strontium hafnate (space group Cmcm, no. 63), point defect Ru_Sr (4-fold site), on 1 of 8 sublattice sites
functional: PET-OMat-S (machine-learned potential)
substitutional energy: 8.42 eV

MnFe₃PdNi (space group Pm, no. 6), point defect Co_Pd, on 1 of 6 sublattice sites
functional: GGA-PBEsol
remark: doubtful
substitutional energy: -0.16 eV

SnGe₁₂Si₃ (space group Pm, no. 6), point defect B_Ge (site 9 of 12), on 1 of 24 sublattice sites
functional: DFT-LDA
substitutional energy: 0.86 eV

ThCuAsO (space group P4/nmm), Y substituting for Th, 1 in 8
functional: SevenNet-0 (machine-learned potential)
substitutional energy: 0.50 eV

La₃Y₂ScTe₆ (space group P-1, no. 2), point defect I_Te (next to 3 La, 1 Sc and 2 Y), on 1 of 18 sublattice sites
functional: HSE
substitutional energy: 1.40 eV

Ti₈MnCu₃ (space group P4/mmm, no. 123), point defect Ni_Cu (site 1 of 2), on 1 of 12 sublattice sites
functional: SevenNet-0 (machine-learned potential)
substitutional energy: -0.28 eV

cesium pentafluoroaluminate (space group P4/mmm, no. 123), point defect Si_Al, on 1 of 4 sublattice sites
functional: DFT-LDA
remark: doubtful: it includes the strain energy of another functional's geometry
substitutional energy: 4.26 eV

antiperovskite Sr₃SnO, point defect Lu_Sr, on 1 of 24 sublattice sites
functional: r²SCAN
remark: doubtful
substitutional energy: 0.68 eV

Pd₆NiAu₂Sn₆ (space group P3m1, no. 156), point defect Ga_Sn (site 4 of 6), on 1 of 18 sublattice sites
functional: r2SCAN+SOC
remark: doubtful: it includes the strain energy of another functional's geometry
substitutional energy: -0.45 eV

chalcopyrite ZnSiAs2 (space group I-42d), Cd substituting for Zn, 1 in 8
functional: GGA-PBEsol
substitutional energy: 0.43 eV

V₂Ir₃Al (space group P4/mmm, no. 123), point defect Cd_Al, on 1 of 4 sublattice sites
functional: r²SCAN
remark: doubtful
substitutional energy: 2.95 eV

hexagonal yttrium disilicide, point defect Sb_Si, on 1 of 24 sublattice sites
functional: r²SCAN
substitutional energy: 1.18 eV

LaPd4P2 (space group P42/mnm), Te substituting for P, 1 in 8
functional: r²SCAN
substitutional energy: 0.66 eV

AlPS₃Se (space group P1, no. 1), point defect Cl_S (site 2 of 3), on 1 of 18 sublattice sites
functional: SevenNet-0 (machine-learned potential)
substitutional energy: -0.60 eV

Nb₅Se₄ (space group I4/m, no. 87), point defect Br_Se, on 1 of 12 sublattice sites
functional: r²SCAN
substitutional energy: 1.56 eV

cadmium indate (space group I4₁/amd, no. 141), point defect Pd_In, on 1 of 8 sublattice sites
functional: r2SCAN+D3(BJ)
remark: doubtful
substitutional energy: 4.07 eV

Y3Sc3In2N8 (space group R-3m), C substituting for N (site 3 of 4), 1 in 24
functional: HSE
remark: doubtful: it includes the strain energy of another functional's geometry
substitutional energy: 3.55 eV

In5GaP2Sb4 (space group Pmm2), Mg substituting for In (site 4 of 5), 1 in 10
functional: r2SCAN+D3(BJ)
remark: doubtful: it includes the strain energy of another functional's geometry
substitutional energy: 0.09 eV

CoGaSn (space group F-43m, no. 216), point defect Si_Ga, on 1 of 8 sublattice sites
functional: OFR2
substitutional energy: 0.00 eV

lead zirconate (space group Pbam, no. 55), point defect Ag_Pb (8-fold site), on 1 of 8 sublattice sites
functional: GGA-PBEsol
substitutional energy: 3.18 eV

KNaRu₂O₆ (space group C2/c, no. 15), point defect Sr_K, on 1 of 4 sublattice sites
functional: r²SCAN
remark: not the ground state
substitutional energy: -2.29 eV

Sr₃Ni₄Cu₄ (space group I-42m, no. 121), point defect Ca_Sr, on 1 of 9 sublattice sites
functional: PET-MAD-S 1.6 (machine-learned potential)
substitutional energy: -0.11 eV

ZrSn₃SSe₇ (space group P1, no. 1), point defect N_Se (site 1 of 7), on 1 of 14 sublattice sites
functional: r2SCAN+D3(BJ)
remark: doubtful: it relaxed to a cell whose proportions differ from the given one's by over 8%
substitutional energy: 1.71 eV

Ga₂TeS, point defect Zn_Ga (next to 1 Ga and 3 Te) in a sheet, on 1 of 18 sublattice sites
functional: r²SCAN
substitutional energy: 0.59 eV